Relaxed structures from a DFT study of Bi on Pt's site at the 1/2⟨110⟩ 60° dislocation in Pt (Fm-3m)

They can include metastable forms and reference structures, such as a clean host or a free molecule. Learned potentials proposed many of the starting structures, and made any amorphous part.

The defect in the dipole's cell (BiPt629), relaxed in PBEsol with the first 423 atoms held:
630
Lattice="42.2779 0 -0.6929 1.1936 27.1104 0.6847 0 0 8.3149" pbc="T T T"
Pt 19.886 1.14 -0.294
Pt 40.86 10.074 -0.264
Pt 42.398 12.442 -0.335
Pt 14.929 1.365 -0.198
Pt 28.166 5.28 -0.194
Pt 23.306 5.441 -0.23
Pt 25.012 7.633 -0.173
Pt 39.349 7.726 -0.17
Pt 36.134 9.88 -0.16
Pt 37.696 12.225 -0.211
Pt 41.211 3.319 -0.053
Pt 33.006 5.25 -0.098
Pt 37.839 5.403 -0.083
Pt 29.799 7.508 -0.136
Pt 34.577 7.553 -0.115
Pt 31.403 9.778 -0.118
Pt 26.667 9.852 -0.117
Pt 39.685 1.034 0.012
Pt 23.578 12.271 -0.046
Pt 20.491 14.74 0.061
Pt 6.497 8.136 0.16
Pt 19.104 19.406 0.208
Pt 3.283 10.302 0.276
Pt 1.832 7.935 0.397
Pt 19.376 26.111 0.375
Pt 3.902 3.552 0.641
Pt 0.425 5.613 0.55
Pt 2.385 1.282 0.67
Pt 5.384 5.79 0.67
Pt 7.409 1.505 0.841
Pt 42.799 23.824 0.782
Pt 17.409 1.259 1.143
Pt 40.049 12.33 1.115
Pt 41.607 14.702 1.062
Pt 12.444 1.446 1.191
Pt 19.124 3.394 1.151
Pt 9.064 3.68 1.159
Pt 30.59 5.237 1.244
Pt 25.738 5.352 1.16
Pt 20.866 5.542 1.173
Pt 15.929 5.752 1.247
Pt 27.405 7.556 1.227
Pt 22.625 7.728 1.214
Pt 41.734 7.829 1.162
Pt 38.498 9.97 1.181
Pt 14.135 3.605 1.255
Pt 35.419 5.313 1.308
Pt 40.266 5.507 1.277
Pt 10.762 5.854 1.346
Pt 32.19 7.507 1.269
Pt 36.963 7.631 1.253
Pt 17.899 7.949 1.26
Pt 13.284 8.148 1.343
Pt 29.034 9.793 1.27
Pt 33.769 9.811 1.255
Pt 24.306 9.941 1.27
Pt 19.616 10.17 1.302
Pt 42.171 1.156 1.377
Pt 38.747 3.204 1.353
Pt 8.763 8.133 1.436
Pt 14.958 10.408 1.369
Pt 21.236 12.392 1.36
Pt 16.558 12.638 1.411
Pt 2.049 26.11 1.411
Pt 7.009 26.345 1.436
Pt 10.299 10.499 1.458
Pt 11.866 12.784 1.473
Pt 18.149 14.861 1.467
Pt 13.451 15.044 1.499
Pt 8.742 15.061 1.545
Pt 19.773 17.083 1.526
Pt 15.062 17.283 1.539
Pt 10.327 17.362 1.539
Pt 7.154 19.589 1.536
Pt 3.893 21.74 1.505
Pt 8.726 21.892 1.52
Pt 5.439 24.047 1.453
Pt 5.625 10.413 1.583
Pt 7.17 12.741 1.56
Pt 4.032 14.919 1.631
Pt 5.595 17.263 1.58
Pt 2.381 19.417 1.591
Pt 16.719 19.502 1.596
Pt 11.931 19.631 1.558
Pt 13.566 21.857 1.617
Pt 10.327 24.161 1.561
Pt 4.186 8.041 1.68
Pt 0.937 10.184 1.742
Pt 2.468 12.557 1.679
Pt 0.869 17.07 1.684
Pt 18.426 21.693 1.653
Pt 20.14 23.853 1.695
Pt 15.229 24.049 1.711
Pt 11.971 26.372 1.709
Pt 16.908 26.219 1.792
Pt 2.878 5.714 1.933
Pt 1.406 3.435 2.005
Pt 4.893 1.414 2.082
Pt 41.839 25.987 2.124
Pt 6.46 3.672 2.175
Pt 42.273 19.314 2.337
Pt 42.398 12.442 2.437
Pt 19.886 1.14 2.478
Pt 9.943 1.492 2.474
Pt 21.594 3.28 2.498
Pt 23.306 5.441 2.541
Pt 40.859 10.074 2.507
Pt 14.929 1.365 2.573
Pt 16.637 3.508 2.587
Pt 28.166 5.28 2.577
Pt 18.411 5.65 2.59
Pt 8.079 5.824 2.644
Pt 29.799 7.508 2.636
Pt 25.012 7.633 2.599
Pt 39.349 7.726 2.602
Pt 20.252 7.835 2.617
Pt 36.134 9.88 2.612
Pt 37.696 12.225 2.561
Pt 41.211 3.319 2.719
Pt 11.615 3.668 2.662
Pt 33.006 5.25 2.674
Pt 37.839 5.403 2.688
Pt 13.394 5.828 2.683
Pt 34.577 7.553 2.657
Pt 15.576 8.061 2.684
Pt 31.403 9.778 2.654
Pt 26.667 9.852 2.654
Pt 21.955 10.049 2.667
Pt 17.285 10.295 2.717
Pt 23.578 12.271 2.726
Pt 39.685 1.034 2.783
Pt 11.017 8.177 2.773
Pt 12.629 10.482 2.798
Pt 18.898 12.518 2.77
Pt 14.214 12.732 2.826
Pt 20.491 14.74 2.833
Pt 2.986 23.939 2.84
Pt 4.534 26.236 2.789
Pt 6.497 8.136 2.932
Pt 7.97 10.47 2.898
Pt 9.519 12.784 2.899
Pt 15.803 14.967 2.87
Pt 11.096 15.078 2.904
Pt 17.423 17.193 2.923
Pt 7.96 17.331 2.938
Pt 12.695 17.344 2.923
Pt 4.767 19.512 2.939
Pt 9.541 19.634 2.925
Pt 1.466 21.637 2.916
Pt 6.312 21.83 2.886
Pt 11.142 21.902 2.95
Pt 7.883 24.131 2.87
Pt 9.486 26.403 2.935
Pt 3.283 10.302 3.048
Pt 4.817 12.664 3.001
Pt 6.387 15.004 2.968
Pt 3.231 17.173 3.01
Pt 19.104 19.406 2.98
Pt 14.325 19.58 2.967
Pt 15.994 21.783 3.035
Pt 12.779 24.121 3.044
Pt 1.679 14.814 3.077
Pt 17.681 23.958 3.103
Pt 19.376 26.111 3.147
Pt 1.832 7.935 3.169
Pt 14.443 26.308 3.173
Pt 0.425 5.613 3.322
Pt 2.385 1.282 3.441
Pt 3.902 3.552 3.412
Pt 5.385 5.79 3.442
Pt 7.409 1.505 3.613
Pt 42.799 23.824 3.553
Pt 41.607 14.702 3.833
Pt 17.409 1.259 3.915
Pt 19.124 3.394 3.923
Pt 9.064 3.68 3.931
Pt 25.738 5.352 3.931
Pt 20.866 5.543 3.944
Pt 41.734 7.829 3.933
Pt 40.049 12.33 3.886
Pt 12.444 1.446 3.963
Pt 14.135 3.605 4.027
Pt 30.59 5.237 4.016
Pt 40.266 5.507 4.048
Pt 15.929 5.752 4.018
Pt 32.19 7.507 4.04
Pt 27.405 7.556 3.998
Pt 36.963 7.631 4.025
Pt 22.625 7.728 3.986
Pt 17.9 7.949 4.032
Pt 29.034 9.793 4.042
Pt 33.769 9.811 4.026
Pt 24.306 9.941 4.042
Pt 38.498 9.97 3.953
Pt 42.171 1.156 4.149
Pt 38.747 3.204 4.125
Pt 35.419 5.313 4.079
Pt 10.763 5.854 4.118
Pt 13.284 8.148 4.114
Pt 19.616 10.17 4.074
Pt 14.958 10.408 4.14
Pt 21.236 12.392 4.132
Pt 8.763 8.133 4.208
Pt 10.299 10.499 4.23
Pt 16.558 12.638 4.183
Pt 11.866 12.784 4.245
Pt 18.149 14.861 4.239
Pt 5.439 24.047 4.225
Pt 2.049 26.11 4.182
Pt 7.009 26.345 4.208
Pt 7.17 12.741 4.331
Pt 13.451 15.044 4.271
Pt 8.742 15.061 4.316
Pt 19.773 17.083 4.298
Pt 15.062 17.283 4.311
Pt 10.327 17.362 4.311
Pt 7.153 19.589 4.308
Pt 11.931 19.631 4.33
Pt 3.893 21.74 4.277
Pt 8.726 21.892 4.292
Pt 10.327 24.161 4.332
Pt 5.625 10.413 4.355
Pt 2.468 12.557 4.45
Pt 4.032 14.919 4.403
Pt 5.595 17.263 4.352
Pt 2.381 19.417 4.362
Pt 16.719 19.502 4.367
Pt 18.426 21.693 4.425
Pt 13.566 21.857 4.389
Pt 4.186 8.041 4.452
Pt 0.937 10.184 4.514
Pt 0.869 17.07 4.456
Pt 20.14 23.853 4.467
Pt 15.229 24.049 4.482
Pt 11.971 26.372 4.48
Pt 16.908 26.219 4.564
Pt 2.878 5.714 4.705
Pt 1.406 3.435 4.777
Pt 4.894 1.414 4.854
Pt 6.46 3.672 4.947
Pt 41.839 25.987 4.895
Pt 42.273 19.314 5.109
Pt 19.886 1.14 5.25
Pt 9.943 1.492 5.246
Pt 42.398 12.442 5.208
Pt 14.929 1.365 5.345
Pt 21.594 3.28 5.27
Pt 28.166 5.28 5.349
Pt 23.306 5.441 5.313
Pt 40.859 10.074 5.279
Pt 37.696 12.225 5.332
Pt 16.638 3.508 5.359
Pt 11.615 3.668 5.433
Pt 33.006 5.25 5.445
Pt 18.412 5.65 5.362
Pt 8.079 5.824 5.416
Pt 29.799 7.508 5.408
Pt 25.012 7.633 5.37
Pt 34.577 7.553 5.428
Pt 39.349 7.726 5.373
Pt 20.252 7.835 5.389
Pt 31.403 9.778 5.425
Pt 26.667 9.852 5.426
Pt 36.134 9.88 5.384
Pt 21.955 10.049 5.439
Pt 41.211 3.319 5.491
Pt 37.839 5.403 5.46
Pt 13.394 5.828 5.455
Pt 15.576 8.061 5.456
Pt 11.017 8.177 5.545
Pt 17.285 10.295 5.489
Pt 23.578 12.271 5.498
Pt 18.898 12.518 5.542
Pt 39.685 1.034 5.555
Pt 12.629 10.482 5.569
Pt 14.214 12.732 5.597
Pt 20.491 14.74 5.604
Pt 15.803 14.967 5.641
Pt 2.986 23.939 5.612
Pt 7.883 24.131 5.642
Pt 4.534 26.236 5.56
Pt 6.497 8.136 5.703
Pt 7.97 10.47 5.67
Pt 9.519 12.784 5.67
Pt 6.387 15.004 5.739
Pt 11.096 15.078 5.675
Pt 17.423 17.193 5.695
Pt 7.96 17.331 5.71
Pt 12.695 17.344 5.695
Pt 4.767 19.512 5.711
Pt 9.541 19.634 5.697
Pt 14.325 19.58 5.739
Pt 1.465 21.637 5.688
Pt 6.312 21.83 5.658
Pt 11.142 21.902 5.722
Pt 9.486 26.403 5.706
Pt 3.283 10.302 5.819
Pt 4.817 12.664 5.772
Pt 1.679 14.814 5.848
Pt 3.231 17.173 5.782
Pt 19.104 19.406 5.751
Pt 15.994 21.783 5.807
Pt 12.779 24.121 5.815
Pt 1.832 7.935 5.94
Pt 17.68 23.958 5.875
Pt 19.376 26.111 5.919
Pt 14.443 26.308 5.944
Pt 0.425 5.613 6.093
Pt 2.385 1.282 6.213
Pt 3.902 3.552 6.184
Pt 5.385 5.79 6.213
Pt 42.799 23.824 6.325
Pt 7.409 1.505 6.384
Pt 41.607 14.702 6.605
Pt 17.409 1.259 6.687
Pt 12.444 1.446 6.735
Pt 19.124 3.394 6.695
Pt 9.064 3.68 6.702
Pt 25.738 5.352 6.703
Pt 20.866 5.543 6.716
Pt 41.734 7.829 6.705
Pt 38.498 9.97 6.725
Pt 40.049 12.33 6.658
Pt 14.135 3.605 6.798
Pt 30.59 5.237 6.788
Pt 40.266 5.507 6.82
Pt 15.929 5.752 6.79
Pt 32.19 7.507 6.812
Pt 27.405 7.556 6.77
Pt 36.963 7.631 6.797
Pt 22.625 7.728 6.758
Pt 17.9 7.949 6.803
Pt 29.034 9.793 6.814
Pt 33.769 9.811 6.798
Pt 24.306 9.941 6.814
Pt 19.616 10.17 6.846
Pt 42.171 1.156 6.921
Pt 38.747 3.204 6.897
Pt 35.419 5.313 6.851
Pt 10.762 5.854 6.889
Pt 13.284 8.148 6.886
Pt 14.958 10.408 6.912
Pt 21.236 12.392 6.904
Pt 8.763 8.133 6.98
Pt 10.299 10.499 7.002
Pt 16.558 12.638 6.954
Pt 11.866 12.784 7.017
Pt 18.149 14.861 7.011
Pt 13.451 15.044 7.042
Pt 3.893 21.74 7.048
Pt 5.439 24.047 6.996
Pt 2.049 26.11 6.954
Pt 7.009 26.345 6.979
Pt 5.625 10.413 7.126
Pt 7.17 12.741 7.103
Pt 8.742 15.061 7.088
Pt 19.773 17.083 7.07
Pt 5.595 17.263 7.123
Pt 15.062 17.283 7.083
Pt 10.327 17.362 7.083
Pt 2.381 19.417 7.134
Pt 16.719 19.502 7.139
Pt 7.153 19.589 7.08
Pt 11.931 19.631 7.101
Pt 8.726 21.892 7.063
Pt 10.327 24.161 7.104
Pt 4.186 8.041 7.224
Pt 2.468 12.557 7.222
Pt 4.032 14.919 7.174
Pt 0.869 17.07 7.227
Pt 18.426 21.693 7.196
Pt 13.566 21.857 7.16
Pt 20.14 23.853 7.239
Pt 0.937 10.184 7.286
Pt 15.229 24.049 7.254
Pt 16.908 26.219 7.336
Pt 11.971 26.372 7.252
Pt 1.406 3.435 7.549
Pt 2.878 5.714 7.477
Pt 4.893 1.414 7.625
Pt 6.46 3.672 7.718
Pt 41.839 25.987 7.667
Pt 42.273 19.314 7.88
Pt 9.943 1.492 8.018
Pt 21.594 3.28 8.042
Pt 16.637 3.508 8.131
Pt 18.411 5.65 8.134
Pt 11.615 3.668 8.205
Pt 8.079 5.824 8.187
Pt 13.393 5.828 8.227
Pt 20.252 7.835 8.16
Pt 15.576 8.061 8.227
Pt 21.955 10.049 8.211
Pt 11.017 8.177 8.317
Pt 17.285 10.295 8.261
Pt 12.629 10.482 8.341
Pt 18.898 12.518 8.314
Pt 4.533 26.236 8.332
Pt 7.97 10.47 8.442
Pt 14.214 12.732 8.369
Pt 9.519 12.784 8.442
Pt 15.803 14.967 8.413
Pt 11.096 15.078 8.447
Pt 6.312 21.83 8.429
Pt 2.986 23.939 8.384
Pt 7.883 24.131 8.414
Pt 4.817 12.664 8.544
Pt 6.387 15.004 8.511
Pt 17.423 17.193 8.467
Pt 7.96 17.331 8.482
Pt 12.695 17.344 8.467
Pt 4.767 19.512 8.483
Pt 9.541 19.634 8.468
Pt 14.325 19.58 8.511
Pt 1.465 21.637 8.46
Pt 11.142 21.902 8.493
Pt 9.485 26.403 8.478
Pt 1.679 14.814 8.62
Pt 3.231 17.173 8.554
Pt 15.994 21.783 8.578
Pt 17.68 23.958 8.647
Pt 12.779 24.121 8.587
Pt 14.443 26.308 8.716
Pt 24.828 0.921 -0.363
Pt 26.509 3.086 -0.264
Pt 39.261 14.591 -0.265
Pt 29.784 0.734 -0.176
Pt 34.567 14.38 -0.153
Pt 31.402 2.979 -0.103
Pt 28.27 12.086 -0.08
Pt 32.987 12.067 -0.128
Pt 29.853 14.334 -0.064
Pt 31.422 16.586 -0.065
Pt 34.753 0.846 0
Pt 36.296 3.112 -0.032
Pt 25.164 14.493 0.003
Pt 26.755 16.725 0.037
Pt 22.108 16.96 0.112
Pt 28.417 18.986 0.051
Pt 23.813 19.182 0.148
Bi 31.228 21.296 0.065
Pt 25.778 21.388 0.157
Pt 20.862 21.593 0.246
Pt 27.598 23.533 0.163
Pt 22.61 23.745 0.261
Pt 29.305 25.682 0.3
Pt 32.88 23.48 0.577
Pt 34.417 25.71 0.683
Pt 39.37 25.88 0.745
Pt 37.873 23.618 0.793
Pt 36.419 21.354 0.851
Pt 41.311 21.528 0.867
Pt 22.359 1.025 1.04
Pt 39.892 19.207 1.009
Pt 27.298 0.83 1.067
Pt 24.053 3.179 1.095
Pt 38.439 16.851 1.126
Pt 28.962 3.005 1.202
Pt 35.345 12.133 1.221
Pt 36.916 14.483 1.179
Pt 35.197 19.012 1.204
Pt 32.256 0.75 1.333
Pt 33.844 3.025 1.335
Pt 30.627 12.052 1.286
Pt 25.921 12.166 1.322
Pt 32.209 14.326 1.279
Pt 33.765 16.625 1.265
Pt 37.216 0.931 1.404
Pt 27.506 14.4 1.358
Pt 22.827 14.612 1.419
Pt 29.084 16.64 1.373
Pt 30.662 18.916 1.386
Pt 24.435 16.838 1.464
Pt 26.132 19.081 1.49
Pt 28.293 21.316 1.506
Pt 21.468 19.297 1.569
Pt 23.309 21.487 1.59
Pt 30.137 23.479 1.613
Pt 25.096 23.634 1.589
Pt 26.811 25.779 1.62
Pt 21.848 25.996 1.708
Pt 31.842 25.616 1.909
Pt 33.894 21.307 2.084
Pt 35.371 23.529 2.131
Pt 36.884 25.777 2.126
Pt 40.335 23.712 2.182
Pt 38.868 21.431 2.27
Pt 24.824 0.923 2.407
Pt 40.79 16.96 2.44
Pt 26.509 3.087 2.508
Pt 39.261 14.591 2.506
Pt 37.525 19.112 2.479
Pt 29.777 0.742 2.598
Pt 32.987 12.067 2.643
Pt 34.568 14.382 2.618
Pt 36.101 16.742 2.583
Pt 31.401 2.978 2.67
Pt 36.29 3.105 2.742
Pt 28.271 12.089 2.691
Pt 29.854 14.338 2.708
Pt 31.427 16.596 2.709
Pt 32.912 18.934 2.68
Pt 34.722 0.819 2.773
Pt 25.166 14.497 2.775
Pt 26.759 16.729 2.808
Pt 28.415 18.993 2.827
Pt 22.108 16.96 2.884
Pt 23.811 19.183 2.918
Pt 31.086 21.271 2.874
Pt 25.764 21.387 2.936
Pt 27.594 23.542 2.931
Pt 20.859 21.592 3.016
Pt 22.605 23.744 3.031
Pt 24.324 25.881 3.036
Pt 29.288 25.711 3.075
Pt 32.742 23.415 3.332
Pt 34.342 25.655 3.457
Pt 39.356 25.874 3.518
Pt 36.391 21.353 3.627
Pt 41.31 21.529 3.638
Pt 37.85 23.608 3.568
Pt 27.287 0.841 3.843
Pt 22.357 1.025 3.812
Pt 39.893 19.206 3.779
Pt 24.052 3.179 3.867
Pt 36.916 14.484 3.95
Pt 38.441 16.85 3.897
Pt 28.962 3.007 3.975
Pt 35.346 12.133 3.992
Pt 32.212 14.321 4.048
Pt 33.77 16.633 4.026
Pt 35.184 19.022 3.974
Pt 32.241 0.735 4.105
Pt 33.839 3.017 4.106
Pt 30.626 12.05 4.056
Pt 25.922 12.166 4.094
Pt 27.507 14.402 4.129
Pt 29.088 16.644 4.146
Pt 37.2 0.924 4.172
Pt 22.828 14.612 4.19
Pt 24.435 16.837 4.235
Pt 30.674 18.928 4.15
Pt 26.128 19.076 4.26
Pt 21.466 19.295 4.34
Pt 28.316 21.316 4.258
Pt 30.113 23.468 4.344
Pt 23.289 21.484 4.362
Pt 25.08 23.633 4.358
Pt 26.795 25.779 4.392
Pt 21.846 25.996 4.48
Pt 31.807 25.602 4.678
Pt 33.778 21.301 4.832
Pt 35.315 23.499 4.9
Pt 36.848 25.758 4.893
Pt 38.875 21.428 5.037
Pt 40.331 23.713 4.951
Pt 24.823 0.922 5.181
Pt 40.789 16.96 5.212
Pt 37.528 19.104 5.241
Pt 26.507 3.087 5.281
Pt 39.261 14.591 5.278
Pt 29.773 0.734 5.371
Pt 31.399 2.975 5.441
Pt 32.988 12.066 5.414
Pt 34.568 14.378 5.387
Pt 36.102 16.736 5.351
Pt 34.718 0.816 5.543
Pt 36.288 3.105 5.51
Pt 28.271 12.088 5.463
Pt 29.853 14.333 5.478
Pt 25.165 14.496 5.547
Pt 31.429 16.578 5.467
Pt 32.918 18.913 5.46
Pt 26.759 16.728 5.579
Pt 28.413 18.991 5.596
Pt 30.933 21.258 5.587
Pt 22.108 16.96 5.656
Pt 23.81 19.182 5.691
Pt 25.747 21.383 5.69
Pt 27.574 23.535 5.694
Pt 20.858 21.591 5.79
Pt 22.603 23.743 5.805
Pt 29.272 25.707 5.827
Pt 24.322 25.88 5.809
Pt 32.717 23.405 6.101
Pt 34.334 25.646 6.227
Pt 37.861 23.615 6.33
Pt 39.358 25.878 6.285
Pt 36.432 21.348 6.373
Pt 41.312 21.529 6.41
Pt 27.297 0.824 6.618
Pt 22.359 1.025 6.585
Pt 24.053 3.179 6.639
Pt 39.892 19.206 6.552
Pt 28.961 3.003 6.746
Pt 36.916 14.482 6.722
Pt 38.439 16.849 6.67
Pt 35.209 18.999 6.732
Pt 30.627 12.05 6.828
Pt 35.345 12.132 6.764
Pt 32.209 14.321 6.823
Pt 33.768 16.614 6.793
Pt 32.25 0.74 6.874
Pt 37.218 0.935 6.94
Pt 33.841 3.022 6.875
Pt 25.922 12.165 6.865
Pt 27.505 14.397 6.901
Pt 29.082 16.63 6.918
Pt 30.672 18.878 6.896
Pt 22.827 14.612 6.962
Pt 24.435 16.838 7.007
Pt 26.131 19.079 7.032
Pt 28.26 21.309 7.031
Pt 21.467 19.296 7.113
Pt 23.303 21.486 7.138
Pt 30.074 23.469 7.111
Pt 25.089 23.632 7.131
Pt 26.803 25.776 7.167
Pt 21.848 25.996 7.253
Pt 31.824 25.593 7.452
Pt 33.969 21.287 7.605
Pt 35.389 23.534 7.66
Pt 40.338 23.713 7.723
Pt 36.89 25.783 7.661
Pt 38.874 21.43 7.813
Pt 40.789 16.961 7.984
Pt 37.529 19.105 8.021
Pt 36.098 16.735 8.128
Pt 32.944 18.877 8.21
Pt 24.328 25.88 8.58
